BaIn4Sn2 (P4_2/mnm, no. 136)
functional: r2SCAN
energy of formation: -0.28 eV/atom